DFT results

With DFT (PBEsol), we obtain for a (110)-oriented B2 HfCo surface (space group No. 221) (11.1 Å film) a work function Φ of 4.0 eV.
Calculations on a (001)-oriented orthorhombic palladium monosilicide surface (6.2 Å film) with WC yield a calculated band gap of 0.0 eV. In the lab, bulk PdSi (B31, Pnma) shows a band gap of 0 eV (a metal, no gap).
Calculations on a neutral tellurium-on-tantalum antisite (Te_{Ta}) in TaWSe3Te (space group No. 156) (24-atom cell) with rVV10 (remark: doubtful) yield a mean density of states in a window of roughly ±0.4 eV centred on EF of 0.283 states/eV per atom.
Calculations on a (010)-oriented ordered Si0.5Ge0.5 surface (space group No. 44) (5.9 Å film, hydrogen-capped) with DFT (PBEsol) yield a CBM depth below vacuum of 3.2 eV.